Simulation summary

formula & system & functional & remark & ΔE$_B$(Ga 1s, initial state) with respect to the pristine-film Ga average [eV] & initial-state Ga 1s core-level binding energy shift relative to the same atom in the defect-free structure [eV] \\
\hline
amorphous GaZnO_x (Ga/Zn = 5/1) & Ga atom (bonded to 4 O; 2.34 Å from the defect) at interstitial H (charge +1; as a hydroxyl; nearest metals Ga at 2.3 Å, Ga at 2.4 Å, Ga at 2.6 Å, Zn at 2.6 Å and Ga at 3.1 Å) & r2SCAN & not checked against measurements; a learned potential made the glass; without the cell's charged background, about 0.2 eV higher per unit of positive charge; with the core hole its sign may differ & 0.31 & 0.27 \\